{"compound": "interstitial O near the interfaces of HfO2 over SiO2 on Si(001)", "system": "1.4 Å into the amorphous SiO2 from interface 1, the upper (001) face of Si against SiO2, bonded to 2 Si at charge 0", "method": "HISS", "remark": "one site in one model; shallow levels aren't counted; the defect moves or rebonds away from this site", "stable charge state throughout the Si band gap [e]": 0.00}
{"compound": "regular Si-Si bond near the interface of SiO2 on Si(001) under 1.5% biaxial tension", "system": "1.5 Å into the Si from interface 1, at a site bonded to 1 O + 3 Si", "method": "HSE06", "remark": "one site in one model; shallow levels aren't counted", "stable charge state throughout the Si band gap [e]": 0.00}